According to r2SCAN+rVV10, the (11-20) face of CaZn2As2 [P-3m1] (atoms: as cut) has an ionization energy (IE) calculated with a semilocal XC functional of 3.94 eV and an electron affinity at the semilocal level of 2.99 eV.
At the r2SCAN level, Co [Fm-3m] (no spin) shows a crystallographic density D_x of 9.85 g/cm3, a cohesive energy of 4.23 eV atom⁻¹ and a DOS(E_F) of 1.856 per eV per atom. When Co (fcc, Fm-3m) is measured, the density is 8.8 g/cm³ (298 K) and the cohesive energy is 440 kJ/mol (heat of atomization at 298 K).
According to PBEsol, KAu2Cd4 [P42/mnm] has an average volume per atom of 22.8 Å³ per atom.
At the G0W0 with spin-orbit coupling level, CdZnTe2 [P-4m2] shows a calculated electronic band gap of 1.80 eV.
At the PBEsol level, Sc32OsSb31 [Im-3m] shows an average volume per atom of 22.7 Å³ per atom.
According to r2SCAN, for its lowest face, NdScGe [I4/mmm] has a γ_s of 0.76 J m⁻² and a WF of 2.41 eV.
At the HSE06 level, CrVO4-type VPO4 [Cmcm] shows a magnetic moment per atom of 0.00 μB/atom.
At the r2SCAN level, Sc3Hf3N5 [Cm] shows a crystallographic density D_x of 8.89 g/cm3, an energy relative to the most stable decomposition products of 49 meV/atom, a cohesive energy of 6.95 eV atom⁻¹ and a DOS(E_F) of 0.31 per eV per atom.
According to r2SCAN, V5Ge3B [P63/mcm] (non-spin-polarized) has a crystallographic density D_x of 7.09 g/cm3, a cohesive energy of 5.08 eV atom⁻¹ and a DOS(E_F) of 0.631 per eV per atom.
According to the study of adsorption in the RPA (on RPBE's orbitals and r2SCAN's structures), the (001) surface of KNaGdTaO5 [P4/nmm] (sites: 1) has a RPA adsorption energy of OH of 1.57 eV.
At the r2SCAN+rVV10 level, ZnAl10O16 [R3m] shows a bulk elastic modulus of 215 GPa.
According to r2SCAN, cubic SrVO3 [Pm-3m] has a ΔH_f of -3.04 eV atom⁻¹.
According to r2SCAN+rVV10, Mg3CdS4 [P-43m] has a Wulff shape elongation of 1, a flatness of the minimum-surface-energy crystal shape of 1, a Wulff area fraction of the main facet family of 100 %, an area-weighted mean surface energy from the Wulff construction of 0.729 J m⁻², a formation energy at a particle size of 5 nm of -1.287 eV atom⁻¹ and a particle sphericity from the Wulff construction of 0.90.
According to r2SCAN+rVV10, the (021) surface of Sr4Sn2Se9 [Pbam] has an ionisation energy of 4.02 eV.
At the HSE06 without dispersion (on r2SCAN+rVV10's structures) level, RhGeTe4 [C2/m] (scheme: MBD-FI, parts: layers) shows an exfoliation energy (HSE06, no vdW correction) of 8.4 meV/Å^2.
According to HSE06, Cu8NiGa7O16 [P1] has a calculated electronic band gap of 0.29 eV.
According to r2SCAN, TiB [Cmcm] has a Wulff shape elongation of 1.03, a flatness of the minimum-surface-energy crystal shape of 1.3, a Wulff area fraction of the main facet family of 48.8 %, an area-weighted mean surface energy from the Wulff construction of 2.65 J m⁻², a formation energy at a particle size of 5 nm of -0.652 eV atom⁻¹ and a particle sphericity from the Wulff construction of 0.89.
At the r2SCAN level, the (110) face of V3Sn [Cmcm] shows a surface formation energy of 1.58 J m⁻².
At the r2SCAN+U level, Ca3V2O7 [Cmc21] (remark: without LO-TO splitting) shows a highest-frequency Γ mode without LO–TO splitting of 746 cm⁻¹.
At the r2SCAN level, the (210) face of VFe2Be [Fm-3m] shows a surface formation energy of 2.50 J m⁻².
According to r2SCAN, ReGa26As27 [F-43m] has a bulk elastic modulus of 73 GPa.
According to the study of a defect (r2SCAN, along one configuration coordinate), a nickel dopant on a copper site in Cu2HgGeTeS3 [Cm] has a room-temperature linewidth of the acceptor emission band of 0.17 eV.
According to r2SCAN+rVV10, La5In3 [I4/mcm] has a modulus of elasticity in shear of 18 GPa and a Young's modulus of 46 GPa.
At the r2SCAN level, La2Sn2O7 pyrochlore shows an average volume per atom of 14.0 Å³ per atom.